First-principles data

formula; symmetry; theory; E_f [eV per atom]
SnAs2Te4; R-3m; r²SCAN+rVV10; -0.06